Simulation summary

crystal & system & method & remark & binding energy (positive if bound) relative to 3 separate atoms of interstitial H 8.1 Å into the Si0.5Ge0.5 (Fermi level at the VBM of Si0.5Ge0.5) [eV] \\
\hline
Ge vacancy with added 3 H near the interface of pseudomorphic Si0.5Ge0.5 on Si(001) & at a depth of 3.5 Å in the Si0.5Ge0.5 from interface 1 & HSE06 & one site in one model; a nearby site is lower; a lower state of another sort isn't counted; not checked against measurements & 5.41 \\